DFT results

* Mg₂VO₄ (I4₁/amd, No. 141): r2SCANh (remark: the magnetic order is undecided) magnetic moment 0.1 μB/atom